Calculated properties

Calculations on orthorhombic CuCrO₄ (Imma) with r²SCAN+rVV10 yield a me* (DOS) of 8.7 m₀, an electron effective density of states (Nc) at room temperature of 6.4e+20 cm^-3, a gap to the next-higher conduction band in the same spin channel of 0.04 eV, a hole effective mass of 3.8 m₀, an effective hole mass for density of states calculations of 3.2 m₀ and a valence band effective density of states Nv at room temperature of 1.4e+20 cm^-3.
With r²SCAN, we obtain for CuGaW2O8 (C2/c) a dNN(W–O) of 1.80 Å, a dNN(Ga–O) of 1.94 Å and a dNN(Cu–O) of 2.08 Å.
With r²SCAN, we obtain for tetragonal La₈Ge₅Bi (I-4) a DOS at EF with SOC of 0.62 per eV per atom.
Calculations on orthorhombic CaNi (Pnma) with r²SCAN yield an electronic DOS at the Fermi energy of 0.38 per eV per atom.
With r²SCAN+rVV10, we obtain for orthorhombic Te₆O₁₁Cl₂ (Cmcm) an E_form of -1.11 eV atom⁻¹.
Calculations on Cu2TeS3 (Cc) with r²SCAN yield an atomic volume of 20.2 A^3/atom.
Calculations on rhombohedral Mg₂ScCr₃S₈ (R-3m) with r²SCAN yield an antiferromagnetic-to-paramagnetic transition temperature of 70 K, a mean-field ordering temperature of 140 K, a paramagnetic Curie–Weiss temperature of 120 K, a bandwidth of spin-wave excitations of 41 meV, a maximum spin wave speed c_max of 1.8 km s⁻¹ and a magnon velocity (minimum) of 1.5 km s⁻¹.
Calculations on SrBiO2F (P21/m) with r²SCAN yield an atomic volume of 18.9 A^3/atom.
Calculations on monoclinic NaTiSnCl₆ (C2/c) with r²SCAN+U+rVV10 yield an abs(m_spin) on Ti (SOC) of 0.83 μ_B.
Calculations on hexagonal Nb₄GaC₂As (P-6m2) with r²SCAN yield an average Bader charge of Nb of 1.39 e, an average Bader charge of Ga of -0.73 e, an average Bader charge of C of -1.87 e and an average Bader charge of As of -1.10 e.
With r²SCAN+rVV10 shifted to the HSE06 gap, we obtain for C2H6Zn (P21/c) a zero-frequency electronic refractive index of 1.70, an optical dielectric constant of 2.90, a refractive index at 589 nm of 1.73, an optical birefringence (λ → ∞) of 0.087, a birefringence at 589 nm of 0.098 and an Abbe number Vd of 34.
With r²SCAN, we obtain for rhombohedral K₂Hf(IO₃)₆ (R-3) an atomic volume of 16.0 A^3/atom.
With r²SCAN, we obtain for La3ReO6Cl3 (P63/m) an O 2p PDOS per atom integrated over occupied states of 4.8, a normalized first moment of the occupied O 2p projected density of states about the VBM of -4.24 eV, a Cl 3p PDOS per atom integrated over occupied states of 5.4 and a normalized first moment of the occupied Cl 3p projected density of states about the VBM of -3.70 eV.
Calculations on monoclinic Al₂O₃ (P2₁/c) with r²SCAN yield a dNN(Al–O) of 1.80 Å.
Calculations on orthorhombic Na₂Ge₂S₅ (Cmcm) with r²SCAN yield a dNN(Ge–S) of 2.13 Å and a dNN(Na–S) of 2.89 Å.
Calculations on orthorhombic FrBi₂Cl₇ (Cmmm) with r²SCAN+rVV10 shifted to the HSE06 gap yield a zero-frequency electronic refractive index of 2.10, an optical dielectric constant of 4.41, a refractive index at 589 nm of 2.24, an optical birefringence (λ → ∞) of 0.103, a birefringence at 589 nm of 0.216 and an Abbe number Vd of 8.3.
Calculations on Mg2AgN (Cmcm) with r²SCAN yield an E_form of -0.48 eV atom⁻¹.
With r²SCAN, we obtain for orthorhombic ZrRhCu (Cmcm) an interband part of Im ε(ω) at a photon energy of 0.5 eV of 112, an interband part of Im ε(ω) at a photon energy of 0.75 eV of 47, an interband part of Im ε(ω) at a photon energy of 1 eV of 29, an interband part of Im ε(ω) at a photon energy of 1.25 eV of 21, an interband part of Im ε(ω) at a photon energy of 1.5 eV of 23 and an interband part of Im ε(ω) at a photon energy of 2 eV of 20.
With r²SCAN, we obtain for tetragonal PbLa₂S₄ (I-42d) an E_form of -1.97 eV atom⁻¹.
With r²SCAN+rVV10, we obtain for La4BiSeS2 (P2/m) an electronic DOS at the Fermi energy of 0.45 per eV per atom.
With r²SCAN, we obtain for Ni14GaAs (P4/mmm) a N_3d(EF) of Ni in states/(eV·Ni atom) of 1.24, a N_4s(EF) of Ga in states/(eV·Ga atom) of 0.077, a N_4p(EF) of Ga in states/(eV·Ga atom) of 0.20, a N_4s(EF) of As in states/(eV·As atom) of 0.065 and a N_4p(EF) of As in states/(eV·As atom) of 0.25.
With r²SCAN, we obtain for RbKF3 (Imma) an average volume of rubidium atoms by Bader partitioning of 25.0 Å³, an average volume of potassium atoms by Bader partitioning of 20.1 Å³ and an average volume of fluorine atoms by Bader partitioning of 17.5 Å³.
Calculations on monoclinic Bi₂FePdO₆ (P2₁/c) with r²SCAN+U yield a valence-band separation Ev1 − Ev2 within the VBM spin channel of 0.33 eV.
With r²SCAN, we obtain for rhombohedral K₂Pb(SeO₃)₂ (R-3m) an atomic volume of 18.0 A^3/atom.